Calculated properties

We ran r2SCAN with hybrid band edges on an amorphous Zn0.7Hf0.3O1.3/4H-SiC stack (remark: a learned potential made the glass) and found that its valence band offset (hole barrier) is 1.787 eV.

When Fm-3m ScSb(100) on Pn-3m SiC2N4(100) is calculated with r2SCAN+rVV10, the shortest interatomic distance across the interface is 2.00 Å and the interface dipole potential step ΔV is -1.28 eV.

When hexagonal Sm(0001) on top of orthorhombic Cu2SnTe3(101) is calculated with r2SCAN+rVV10, the work of separation W_sep is 2.40 J m⁻², the shortest interatomic distance across the interface is 2.83 Å and the contact potential is -1.13 eV.

We ran r2SCAN with HSE06 band edges on a VIr3/AlN(10-10) stack (remark: this method failed its lab check) and found that its electron barrier height is 3.16 eV and its hole barrier height is 2.45 eV.

We ran r2SCAN+rVV10 on Sn(100) on Mg2SiO4(100) (olivine structure) (remark: this method failed a lab check: a work of adhesion's change between two substrates) and found that its work of separation W_sep is 0.56 J m⁻², its W_ad (capped at 2γ_metal) is 0.56 J m⁻² and its contact angle (CA) is 93 degrees.

We ran r2SCAN+rVV10 on Mo(110)/ScPO4(100) (zircon type) (remark: this method failed a lab check: a work of adhesion's change between two substrates) and found that its work of separation W_sep is 1.07 J m⁻², its W_ad (capped at 2γ_metal) is 1.07 J m⁻² and its contact angle (CA) is 133 degrees.

When the TaC(100)/single-layer GeS junction is calculated with r2SCAN+rVV10 with HSE06 band edges (remark: this method failed a lab check: a barrier's change between two contacts, against spectra), the electron barrier height is 0.514 eV and the hole barrier height is 1.886 eV.

When MAX-phase Ti2GaN(10-10) on top of cubic TiPtSn(110) is calculated with r2SCAN+rVV10, the shortest interatomic distance across the interface is 2.53 Å and the interface dipole potential step ΔV is -0.45 eV.

When tetragonal LaOCl(001) covered by orthorhombic Sb2Se3(101) is calculated with r2SCAN+rVV10 with HSE06 band edges, the VBO (Sb2Se3 relative to LaOCl) is 1.72 eV and the CBO (Sb2Se3 relative to LaOCl) is -2.54 eV.

We ran HSE on interfacial carbon impurity on silicon lattice sites, Ti5Si3(0001) on Si(111) (1.95×10¹⁴ per cm²) (remark: another sort of site lies lower; the contact is strongly strained; the reference site may not be converged; a lone dopant may differ; an idealized interface; the same calculation in r2SCAN failed its lab check) and found that its segregation energy from bulk Si is -2.69 eV, its interfacial segregation energy relative to bulk Ti5Si3 is -3.63 eV and its E(impurity in Ti5Si3) − E(impurity in Si) is 0.94 eV.

When tetragonal HfSiS(001) on top of cubic HfO2(110) is calculated with r2SCAN+rVV10 (remark: this method failed a lab check: work of separation), the work of separation W_sep is 0.87 J m⁻².

When rhombohedral Sb(0001) on top of face-centered cubic Th(111) is calculated with r2SCAN+rVV10, the work of separation W_sep is 1.27 J m⁻², the shortest interatomic distance across the interface is 3.13 Å and the contact potential is 0.54 eV.

We ran r2SCAN with HSE06's opening on the amorphous SiO2/largely crystalline HfO2 stack with an Sc–Ga oxide layer, 75% Sc and 25% Ga (remark: a learned potential made the glass) and found that its calculated band gap of the slab is 5.064 eV.

When an amorphous Y0.8Ti0.2O1.6/InAlAs2 stack is calculated with r2SCAN with hybrid band edges (remark: a learned potential made the glass; this method failed its lab check), the conduction band offset (Y0.8Ti0.2O1.6 relative to InAlAs2) is 1.624 eV and the valence band offset (hole barrier) is 2.523 eV.

When orthorhombic Pd2B(110) on top of hexagonal SrIn2P2(0001) is calculated with r2SCAN+rVV10, the shortest interatomic distance across the interface is 2.57 Å and the interface dipole potential step ΔV is 0.16 eV.

When V(110) on V-ended SrVO3(001) (cubic perovskite structure) is calculated with r2SCAN+rVV10, the work of separation W_sep is 3.87 J m⁻², the W_ad (capped at 2γ_metal) is 3.87 J m⁻², the contact angle (CA) is 71 degrees and the interfacial distance is 1.39 Å.

We ran r2SCAN with HSE06 band edges on a ZrNi2Si2/c-BN(110) stack (remark: this method failed its lab check) and found that its electron barrier height is 2.80 eV and its hole barrier height is 2.98 eV.

We ran r²SCAN on an YCu2/GaSb(100) stack and found that its interfacial energy γ is -0.68 J m⁻².

When Pnma Bi2S3(100) on F-43m AlAs(110) is calculated with r2SCAN+rVV10 with HSE06 band edges, the VBO (Bi2S3 relative to AlAs) is -1.17 eV.

When a WN/c-BN(110) stack is calculated with r2SCAN with HSE06 band edges (remark: this method failed its lab check), the electron barrier height is 4.78 eV and the hole barrier height is 1.01 eV.

We ran r2SCAN+rVV10 on cubic La2O3(110) on top of body-centered cubic W(110) (remark: carriers leaked into the film; this method missed its lab check) and found that its out-of-plane optical permittivity ε_∞,⊥ of the film is 4.07.

We ran r2SCAN+rVV10 with HSE06 band edges on cubic C(111) with an orthorhombic BaAg2(011) overlayer (remark: this method failed a lab check: a barrier's change between two metals on one substrate) and found that its electron barrier height is 3.88 eV and its hole barrier height is 1.43 eV.

When a Hf5Si3/6H-SiC(0001) stack is calculated with r2SCAN with HSE06 band edges (remark: this method failed its lab check), the electron barrier height is 0.70 eV and the hole barrier height is 2.21 eV.

We ran a dielectric-dependent hybrid + spin-orbit coupling on β-AlIn0.5Ga0.5O3/β-Al0.75Ga1.25O3 on β-Al0.75Ga1.25O3(010) (remark: this method failed a lab check: barrier for holes) and found that its VBO (β-AlIn0.5Ga0.5O3 relative to β-Al0.75Ga1.25O3) is -0.111 eV.